At the mTASK level, AgAl3 [Pmmn] shows a density of states within about 0.2 eV of the Fermi level of 0.246 states/eV per atom. According to TM, the (010) surface of FePdSb₄ [P2₁/c] (9.5 Å slab) (remark: doubtful: the cells may differ in a second way, such as a distortion that only some of them made, so their differences needn't come from the stated change) has a density of states within about 0.2 eV of the Fermi level of 0.591 states/eV per atom. According to MS-PBEl, the (010) surface of TiWB2 [Pmc21] (9.0 Å film) has a density of states within about 0.2 eV of the Fermi level of 0.476 states/eV per atom. According to vdW-DF3-opt1, the (100) surface of VMo [Pmmn] (9.2 Å slab) has a density of states within about 0.2 eV of the Fermi level of 1.058 states/eV per atom. According to r²SCAN, Zr₂Ni₇ [C2/m] has a density of states within about 0.2 eV of the Fermi level of 0.815 states/eV per atom. At the HSE level, the (11-20) surface of Ta₄AuSiC₂ [P-6m2] (4.8 Å slab) shows a density of states within about 0.2 eV of the Fermi level of 0.282 states/eV per atom. According to HSE, Ti4AlC2S [P-6m2] has a density of states within about 0.2 eV of the Fermi level of 0.194 states/eV per atom. At the GGA-PBEsol level, CuInGa₃ [P2₁/m] shows a density of states within about 0.2 eV of the Fermi level of 0.345 states/eV per atom.